Computed values

BN [F-43m], O on N's site next to S on N's site by DFT-HSE06 (remark: shallow levels aren't counted) => highest stable charge 2 e, lowest stable charge 0 e
Ag2GaBS4 [I-4], S_B, at the defect's most favorable μ limit by r2SCAN with HSE06 band edges => formation energy with Fermi level in mid gap 2.64 eV
MgNb2O4 [Pbcm], (011) surface, ending in 2 O over MgNb, from the bulk band edges by DFT-r2SCAN => electron affinity 3.03 eV
Hg2ZnTe3 [Cc], V_Te, at (0.14, 0.08, 0.38), Wyckoff 4a by DD-RSH-CAM => transition level above valence band (+2/0) 0.45 eV, transition level below conduction band (+2/0) 0.43 eV
aluminum arsenide (AlAs), diffusion of interstitial chlorine, q=+1 by RPA+ on HSE06's orbitals (remark: not checked against measurements) => migration barrier (in all three dimensions) 1.23 eV
YAgSe2 [P212121], Se_i by r2SCAN with HSE06 band edges (remark: further charges may be stable) => emission width at 300 K (hole capture at charge -1) 0.50 eV
double perovskite barium magnesium tungstate, Nb_W by r2SCAN with HSE06 band edges (remark: further charges may be stable) => unpaired electrons (charge 0) 1, unpaired electrons (charge -1) 0.00
2H-tungsten diselenide, C_i by r2SCAN+rVV10 with HSE06 band edges => zero phonon line (electron capture at charge 0) 0.77 eV, relaxation energy (electron capture at charge 0) 0.35 eV, mean phonon energy (electron capture at charge 0) 20 meV, classical barrier to nonradiative capture (electron capture at charge 0) 0.12 eV, emission peak if radiative (electron capture at charge 0) 0.42 eV, emission width at 300 K (electron capture at charge 0) 0.32 eV
K4(H2P2O7)2·H2O [C2/c], V_H, on the 8f position with (x, y, z) = (0.09, 0.3, 0.65) by r2SCAN with HSE06 band edges (remark: further charges may be stable) => zero phonon line (electron capture at charge 0) 5.27 eV, relaxation energy (electron capture at charge 0) 1.31 eV, mean phonon energy (electron capture at charge 0) 105 meV, classical barrier to nonradiative capture (electron capture at charge 0) 3.01 eV, emission peak if radiative (electron capture at charge 0) 3.97 eV, emission width at 300 K (electron capture at charge 0) 0.89 eV
Cd0.107Mg0.893SiAs2 [I-42d], chemically disordered alloy by DFT-HSE06 => gaps to the conduction edge at other points (near k = (0.13, 0, 1)) 2.09 eV
SrLaGaO4 [I4mm], Pr on La's site, in the growth that favours it most by r2SCAN with HSE06 band edges (remark: further charges may be stable) => formation energy with Fermi level at valence band top (charge 0) -0.07 eV
SiAsTe3 [R-3], Se_Te, at the defect's most favorable μ limit by r2SCAN+rVV10 with HSE06 band edges => formation energy with Fermi level in mid gap 0.33 eV
MnFeSi2 (001) surface [P21], top layer Fe, then Si and, on the other side, top layer MnSi, then MnSi by DFT-r2SCAN => mean surface energy 1.89 J/m², mean tensile surface stress averaged over directions 1.3 N/m
sodium metaphosphate (NaPO3) [P-1], N_O, site multiplicity 2, Wyckoff letter i, coordinates 0.13, 0.91, 0.24 by r2SCAN with HSE06 band edges (remark: further charges may be stable) => transition level above valence band (0/-1) 2.60 eV, transition level below conduction band (0/-1) 4.60 eV
Tm3B5O12 [Pmna], Tm_i by r2SCAN with HSE06 band edges (remark: 4f levels left out) => transition level above valence band (+3/+2) 4.75 eV, transition level below conduction band (+3/+2) 2.42 eV, transition level above valence band (+2/+1) 5.56 eV, transition level below conduction band (+2/+1) 1.61 eV, transition level above valence band (+1/0) 5.85 eV, transition level below conduction band (+1/0) 1.32 eV
copper indium telluride (CuInTe2) [I-42d], vanadium-for-copper substitution, at the defect's most favorable μ limit by r2SCAN+rVV10 with HSE06 band edges => formation energy with Fermi level at valence band top (charge +2) 0.82 eV, formation energy with Fermi level at valence band top (charge +1) 0.84 eV, formation energy with Fermi level at valence band top (charge 0) 1.76 eV, formation energy with Fermi level at valence band top (charge -1) 3.22 eV
cupric oxide (CuO) [P42/mmc], (201)-oriented surface, top layer Cu, then O, from the bulk band edges by DFT-HSE06 => ionization energy 6.71 eV; vs measured: CuO (C2/c): ionisation energy 5.3 eV
KTaP2O6(P2O7) [P212121], interstitial H, in the growth that favours it most by r2SCAN with HSE06 band edges => formation energy with Fermi level in mid gap -0.10 eV
LiAlSi (100) surface [F-43m], top layer half a plane of Si, then LiAl by DFT-r2SCAN => surface energy 1.49 J/m2
samarium borate (SmBO3) [P-1], O_i, at the defect's most favorable μ limit by r2SCAN with HSE06 band edges (remark: further charges may be stable) => formation energy with Fermi level at valence band top (charge 0) 2.69 eV, formation energy with Fermi level at valence band top (charge -1) 4.70 eV, formation energy with Fermi level at valence band top (charge -2) 7.08 eV
KLaS2 [R-3m], K on La's site by DFT-HSE06 => transition level above valence band (0/-2) 0.91 eV, transition level below conduction band (0/-2) 2.58 eV
ICl3 [P21/c], Cl vacancy, site 4e at 0.29 0.08 0.32 by r2SCAN+rVV10 with HSE06 band edges => emission width at 300 K (hole capture at charge -1) 0.37 eV
palladium selenite (PdSeO3) [P21/m] by r2SCAN+rVV10 => exfoliation energy 25.8 meV/Å², exfoliation energy 64 meV/atom, layer ionisation energy 5.50 eV, layer electron affinity 4.04 eV
ZnBeSi2N4 [I-4], Pm on Zn's site, in the growth that favours it most by r2SCAN with HSE06 band edges (remark: further charges may be stable) => formation energy with Fermi level in mid gap 3.66 eV
CaY2S4 [Pnma], V_Ca by r2SCAN with HSE06 band edges (remark: further charges may be stable) => unpaired electrons (charge +2) 0.00, unpaired electrons (charge -1) 1, unpaired electrons (charge -2) 0.00
NaY(PO4)F [C2/m], N_O, 8j, frac. coords. 0.19 0.32 0.65 by r2SCAN with HSE06 band edges => transition level above valence band (0/-1) 2.93 eV, transition level below conduction band (0/-1) 4.58 eV
La3YO6 [Ia-3], lanthanum vacancy diffusion, ion charge: 3, path: the easiest by HSE06 on a learned potential's paths => migration barrier 1.98 eV
Al4(P2S6)3 [C2], V_S, 4c site (0.08, 0.02, 0.76) by r2SCAN+rVV10 with HSE06 band edges (remark: further charges may be stable) => transition level above valence band (+1/0) 0.48 eV, transition level below conduction band (+1/0) 2.72 eV
4H-aluminum nitride, Si_N, at (0, 0, 0.31) on Wyckoff site 2a, growth optimized to form this defect by r2SCAN with HSE06 band edges (remark: further charges may be stable) => formation energy with Fermi level at valence band top (charge +3) 0.46 eV, formation energy with Fermi level at valence band top (charge +2) 1.81 eV, formation energy with Fermi level at valence band top (charge +1) 3.85 eV, formation energy with Fermi level at valence band top (charge 0) 5.90 eV, formation energy with Fermi level at valence band top (charge -1) 9.06 eV
Mn3ZnC (110) surface [Pm-3m], top layer 2 Mn, then MnZnC by DFT-r2SCAN => work function 3.92 eV
YZnPO [R-3m], V_O by r2SCAN with HSE06 band edges (remark: further charges may be stable) => transition level above valence band (+2/+1) 0.33 eV, transition level below conduction band (+2/+1) 1.72 eV, transition level above valence band (+1/0) 0.96 eV, transition level below conduction band (+1/0) 1.09 eV
rock-salt BaSe [Fm-3m], K on Ba's site by r2SCAN+rVV10 with HSE06 band edges (remark: further charges may be stable) => transition level above valence band (0/-1) 0.36 eV, transition level below conduction band (0/-1) 2.45 eV